Computed values

- Co$_{5}$Ni$_{10}$O$_{16}$ (space group R$\bar{3}$m): r2SCAN+U ΔG_OH* 1.38 eV, OER overpotential 0.57 V, ΔG_O* − ΔG_OH* 1.80 eV